Simulation summary

formula, space group, functional, shear modulus [GPa], Young's modulus [GPa]
NaCu3Hf2O6, C2/m, DFT-r2SCAN, 40, 107